According to HSE, As on Si's site next to vanadium (V, which isn't a vacancy) on Si's site in 4H-SiC [P63mc] (4H polytype, charge 0, spin 1, on the hexagonal site of Si and the quasi-cubic site of Si, about Cs symmetry, nucleus: Si with 4 C at 1.84 to 1.90 Å, 3.1 Å from the atom with the most spin, mean of 2 alike) (remark: the isotropic part lacks core polarization) has a smallest-magnitude principal value of the ²⁹Si hyperfine tensor of -12.4 MHz, an intermediate-magnitude principal value of the ²⁹Si hyperfine tensor of -12.6 MHz and a largest-magnitude principal value of the ²⁹Si hyperfine tensor of -15.3 MHz.